Calculations on the mean line of the regular S atoms inside the monolayer MoS2 in a stack of single-layer MoS2 with an amorphous SiO2 overlayer with PBEsol on HSE06+D3(BJ) geometries (remark: one small model of the interface) yield a SD of the initial-state S 2p CLS over atomic sites of 0.04 eV.
With PBEsol on HSE06+D3(BJ) geometries, we obtain for the mean line of the regular S atoms inside the monolayer MoS2 in a stack of h-BN on monolayer MoS2 (remark: one small model of the interface) a SD of the initial-state S 2p CLS over atomic sites of 0.00 eV.